| formula | system | theory | remark | result |
|---|---|---|---|---|
| N vacancy near the interface of Si3N4 on polar Al0.25Ga0.75N surfaces | 4.0 Å into the amorphous Si3N4 from interface 2, the N face, (000-1), of Al0.25Ga0.75N against Si3N4, at a site bonded to 3 Si, Fermi level at the VBM of Al0.25Ga0.75N, against N2 molecules | r2SCAN | one site in one model; not converged with the cell's size; not checked against measurements | formation energy (charge +3) -3.18 eV |
| V_OH defect (one H inside an O vacancy) in a-In-Ga-Zn-O with In:Ga:Zn = 1:3:6 | mean over sites, Fermi level at the conduction band minimum, against ½O2 and ½H2 | HISS | a learned potential made the glass; not checked against measurements | formation energy (charge +1) 3.98 eV |
| CHCHCHC(CH)CHC adsorbed on the Ru(0001) surface precovered with 2.0 × 10^14 CN/cm² | 1.02 nm² cell | optB88-vdW//rev-vdW-DF2 | the same calculation in rev-vdW-DF2 missed its lab check on clean surfaces | formation energy (against CH4(g) and H2(g)) 6.32 eV; change in adsorption energy from the clean surface (positive if weaker) 0.11 eV |
| CHC adsorbed on the N/Ti termination of TiN(100) | - | r²SCAN+rVV10//rev-vdW-DF2 | the same calculation in rev-vdW-DF2 missed its lab check | formation energy (against CH4(g) and H2(g)) 4.27 eV |
| Mo(321) with adsorbed SiCl3 | - | r²SCAN+rVV10//rev-vdW-DF2 | the same calculation in rev-vdW-DF2 missed its lab check; some starts fell apart, so it may be short-lived | formation energy (against HCl(g), SiH4(g) and H2(g)) -3.85 eV |
| Co(tmeda) adsorbed on Co/Si-terminated CoSi2(110) | tmeda: tetramethylethylenediamine | RPBE//rev-vdW-DF2 | the same calculation in rev-vdW-DF2 missed its lab check | formation energy (against Co(s), CH4(g), NH3(g) and H2(g)) 6.71 eV |
| Al(CH3)2Cp adsorbed on Al-terminated RuAl(100) | - | RPBE//rev-vdW-DF2 | the same calculation in rev-vdW-DF2 missed its lab check | formation energy (against Al(CH3)2Cp(g)) -0.22 eV; formation energy (against Al(s), CH4(g) and H2(g)) 7.60 eV |
| nitrogen substituting for oxygen in amorphous indium gallium zinc oxide (In:Ga:Zn = 1:1:4) | at an O site originally bonded to Ga at 1.83 Å, Zn at 1.98 Å, In at 2.05 Å, Fermi level at the conduction band minimum, against ½N2 and ½O2 | DD-PBE0 | a learned potential made the glass; not checked against measurements, and a related check on crystals missed; a single hole may be bound too weakly; one site in one model | formation energy (charge 0) 4.79 eV |